## tetragonal Rb2MgZnF6 (P4/mmm), -0.75% biaxial strain in the (001) plane
PBEsol results
volume: 13.5 Å³/atom

## orthorhombic PbSiGe6 (Amm2), -1.6% uniaxial strain along [010]
PBEsol+D3 results
volume: 24.1 Å³/atom

## rhombohedral ordered Zr0.8Ti0.2N (R-3m), +0.5% biaxial strain in the (0001) plane
PBEsol results
volume: 11.4 Å³/atom

## orthorhombic Ta2TiCN2 (Amm2)
rev-vdW-DF2 results
volume: 11.4 Å³/atom